SnMo$_{2}$CGe$_{2}$ (P3m1) by rev-vdW-DF2 → density of electronic states g(E) within roughly 0.2 eV on either side of the Fermi level 0.773 states/eV per atom